O2/graphene (freestanding), coverage 0.77 per nm², intact | r²SCAN+rVV10 | d_min(O_ads···C_surf), nonbonded 3.20 Å | largest change in O-O bond length on adsorption 0.002 Å